{"compound": "Zn impurity at the (101̄1) symmetric tilt boundary with [12̄10] tilt axis in hexagonal close-packed Ru", "system": "solute coverage of one atom per 0.66 nm²", "method": "RPBE", "remark": "the same calculation in r2SCAN missed its lab check", "impurity segregation energy from substitutional solution in bulk ruthenium, energetically most favourable site (negative if bound) [eV]": -0.47}
{"compound": "Co at the coincidence interface of Ru(0001) with O-terminated α-quartz SiO2(0001)", "system": "one solute atom per 0.82 nm², matched at 13:4 surface cells, rotated by 13.9°, SiO2 strained by -0.9% and -0.9%", "method": "DFT-r2SCAN", "remark": "not checked against measurements; an idealized interface, with no sites tried inside the SiO2", "impurity segregation energy from substitutional solution in bulk ruthenium, energetically most favourable site (negative if bound) [eV]": -0.75}